First-principles data

ZnSnO₃ (zinc metastannate) [C2/m, monoclinic], (100)-oriented surface, film thickness 6.3 Å by GGA-PBE → mean distance to the nearest neighbour 1.979 Å, distance between the film's outermost nuclei 4.352 Å, shortest distance between two atoms 1.949 Å
GaIn₂AsSb₂(010) slab [Imm2, orthorhombic], film thickness 6.7 Å by GGA-PBE → mean distance to the nearest neighbour 2.707 Å, distance between the film's outermost nuclei 4.919 Å, shortest distance between two atoms 2.676 Å